1. gas-phase dissociation GeF4(NHMe2) → GeF3(NHMe2) + F: r²SCAN-D4//ωB97X-D3(BJ) (remark: not checked against measurements) bond strength (BDE, 0 K) 5.22 eV
2. dissociation of gaseous Co(SiH3)(CO) into Co(SiH3) and CO: CCSD(T)//ωB97X-D3(BJ) (remark: not checked against measurements) bond strength (BDE, 0 K) 1.42 eV
3. gas-phase dissociation MgCp → Mg + Cp: B2GP-PLYP-D3(BJ)//ωB97X-D3(BJ) (remark: not checked against measurements) bond strength (BDE, 0 K) 1.99 eV
4. reaction Mn(CO)(g) → Mn(g) + CO(g): r²SCAN-D4//ωB97X-D3(BJ) (remark: not checked against measurements) bond strength (BDE, 0 K) 0.00 eV
5. splitting of a free IrO2Br molecule into neutral IrO2 and Br fragments: ωB97M-V//ωB97X-D3(BJ) (remark: not checked against measurements) bond strength (BDE, 0 K) 2.79 eV
6. the gas-phase dissociation GeEtCl → GeEt + Cl: PBE0-D3(BJ)//ωB97X-D3(BJ) (remark: not checked against measurements) bond strength (BDE, 0 K) 4.16 eV
7. the gas-phase dissociation SiH2FCl → SiH2Cl + F: CCSD(T)//ωB97X-D3(BJ) (remark: not checked against measurements) bond strength (BDE, 0 K) 6.63 eV
8. dissociation of gaseous TiCl2(NH2)2 into TiCl2(NH2) and NH2: ωB97M-V//ωB97X-D3(BJ) (remark: not checked against measurements) bond strength (BDE, 0 K) 3.27 eV
9. the gas-phase dissociation B(O)H → BH + O: CCSD(T)//ωB97X-D3(BJ) (remark: not checked against measurements) bond strength (BDE, 0 K) 9.44 eV
10. dissociation of gaseous AsCl2(NCO) into AsCl2 and NCO: B2GP-PLYP-D3(BJ)//ωB97X-D3(BJ) (remark: not checked against measurements) bond strength (BDE, 0 K) 3.35 eV
11. the gas-phase dissociation MoCl4(PMe3)2 → MoCl4(PMe3) + PMe3: r²SCAN-D4//ωB97X-D3(BJ) (remark: not checked against measurements) bond strength (BDE, 0 K) 1.30 eV
12. splitting of a free SbI2 molecule into neutral SbI and I fragments: PBE0-D3(BJ)//ωB97X-D3(BJ) (remark: not checked against measurements) bond strength (BDE, 0 K) 2.12 eV
13. the gas-phase dissociation GeCl2(NEtMe) → GeCl(NEtMe) + Cl: PBE0-D3(BJ)//ωB97X-D3(BJ) (remark: not checked against measurements) bond strength (BDE, 0 K) 2.11 eV
14. the gas-phase dissociation Ru(cod)(CO)2 → Ru(CO)2 + cod, cod: 1,5-cyclooctadiene: ωB97M-V//ωB97X-D3(BJ) (remark: not checked against measurements) bond strength (BDE, 0 K) 2.65 eV
15. the gas-phase dissociation AsCl2(OEt) → AsCl(OEt) + Cl: ωB97M-V//ωB97X-D3(BJ) (remark: not checked against measurements) bond strength (BDE, 0 K) 3.41 eV
16. splitting of a free MoF2Cl2 molecule into neutral MoFCl2 and F fragments: ωB97M-V//ωB97X-D3(BJ) (remark: not checked against measurements) bond strength (BDE, 0 K) 4.55 eV
17. gas-phase dissociation Ir(acac)(cod) → Ir(acac) + cod, acac: acetylacetonato, cod: 1,5-cyclooctadiene: ωB97M-V//ωB97X-D3(BJ) (remark: not checked against measurements) bond strength (BDE, 0 K) 5.04 eV
18. splitting of a free SnFBr molecule into neutral SnBr and F fragments: r²SCAN-D4//ωB97X-D3(BJ) (remark: not checked against measurements) bond strength (BDE, 0 K) 5.07 eV
19. dissociation of gaseous FeO(OH)2 into FeO(OH) and OH: B2GP-PLYP-D3(BJ)//ωB97X-D3(BJ) (remark: not checked against measurements; the double hybrid and the other functionals disagree; spin-contaminated; a ground state's spin is unsure) bond strength (BDE, 0 K) 1.89 eV
20. the gas-phase dissociation GeMe3Br → GeMe3 + Br: r²SCAN-D4//ωB97X-D3(BJ) (remark: not checked against measurements) bond strength (BDE, 0 K) 3.86 eV
21. dissociation of gaseous CH3CHF2 into CHF2 and CH3, parent molecule: 1,1-difluoroethane: r²SCAN-D4//ωB97X-D3(BJ) (remark: not checked against measurements) bond strength (BDE, 0 K) 3.76 eV
22. gas-phase dissociation MgCl(NMe2) → Mg(NMe2) + Cl: CCSD(T)//ωB97X-D3(BJ) (remark: not checked against measurements) bond strength (BDE, 0 K) 4.83 eV
23. gas-phase dissociation AlH2(NMe3) → AlH2 + NMe3: B2GP-PLYP-D3(BJ)//ωB97X-D3(BJ) (remark: not checked against measurements) bond strength (BDE, 0 K) 1.19 eV
24. gas-phase dissociation GeH3(tBu) → GeH2(tBu) + H: PBE0-D3(BJ)//ωB97X-D3(BJ) (remark: not checked against measurements) bond strength (BDE, 0 K) 3.45 eV
25. dissociation of gaseous SiCl3(O2CH) into SiCl3 and O2CH: r²SCAN-D4//ωB97X-D3(BJ) (remark: not checked against measurements) bond strength (BDE, 0 K) 4.56 eV
26. the gas-phase dissociation HfOF2 → HfOF + F: r²SCAN-D4//ωB97X-D3(BJ) (remark: not checked against measurements) bond strength (BDE, 0 K) 6.30 eV
27. splitting of a free IrBr2 molecule into neutral IrBr and Br fragments: r²SCAN-D4//ωB97X-D3(BJ) (remark: not checked against measurements; includes a large, rough spin-orbit shift) bond strength (BDE, 0 K) 3.67 eV
28. gas-phase dissociation GaMeCl2 → GaCl2 + CH3: CCSD(T)//ωB97X-D3(BJ) (remark: not checked against measurements) bond strength (BDE, 0 K) 3.26 eV
29. gas-phase dissociation GaMe(OtBu) → Ga(OtBu) + CH3: B2GP-PLYP-D3(BJ)//ωB97X-D3(BJ) (remark: not checked against measurements) bond strength (BDE, 0 K) 0.86 eV
30. gas-phase dissociation Ru(CO)4(PMe3) → Ru(CO)4 + PMe3: r²SCAN-D4//ωB97X-D3(BJ) (remark: not checked against measurements) bond strength (BDE, 0 K) 2.02 eV
31. the gas-phase dissociation GeMeBr3 → GeBr3 + CH3: B2GP-PLYP-D3(BJ)//ωB97X-D3(BJ) (remark: not checked against measurements) bond strength (BDE, 0 K) 3.15 eV
32. dissociation of gaseous SiF2(SH) into SiF2 and SH: B2GP-PLYP-D3(BJ)//ωB97X-D3(BJ) (remark: not checked against measurements) bond strength (BDE, 0 K) 1.77 eV